| crystal | case | functional | result |
|---|---|---|---|
| intermediate 2 of the F⁻-induced Si-Si bond cleavage of Si(OH)3-SiF3, a cluster model of silicon, in water | 3 further explicit waters, etchant at 1 mol/L, associative path; at this point: with the bond broken and a new group on the center | ωB97M-V/SMD//B3LYP-D4 | q_IAO(central Si) 2.00 e; IAO partial charge of the leaving silicon atom 0.97 e; Si–F Wiberg index for the newly created bond 0.61 |
| the second intermediate in the aqueous cleavage of the Si-Ge bond of Si(GeH3)(OH)2-GeH3 (a cluster model of SiGe) by water | 2 further explicit waters, in pure water, associative path; at this point: with the bond broken and a new group on the center | ωB97M-V/SMD//B3LYP-D4 | q_IAO(central Si) 1.55 e; IAO partial charge of the leaving germanium atom -0.35 e |